Computed values

Formula, Case, Theory, Remark, Result
F-terminated amorphous HfO2 (6.7 F nm⁻²), "C atom (bonded to H and 2 C) of intact adsorbed hexafluoroacetylacetone (enol), θ = 0.84 nm⁻²", r2SCAN ΔSCF on r2SCAN+rVV10 geometries, "its lab check passed, but had no case like this; one small patch, and a learned potential made the glass; the surface is metastable, as it has a lower form; a bond of the surface opens", binding energy E_b of the carbon 1s level with respect to the vacuum level of the surface without adsorbates (calibrated to one measured line) 290.44 eV
diamond cubic elemental silicon, "complex of Li in an interstitial position and Pt at a substitutional site (Li_i–Pt_Si), μ_tot(q = 0) = 1 μB, μ_tot(q = -1) = 2 μB", DFT-HSE06, the spin is unsure; such energies were too low in their lab check, "vertical photoluminescence energy for electron capture at charge 0 0.12 eV; vertical excitation energy from the defect level to the CBM, initial charge state -1 0.34 eV; vertical photoluminescence energy for hole capture at charge -1 0.80 eV; vertical absorption energy for exciting a valence band electron to the defect at charge 0 1.02 eV"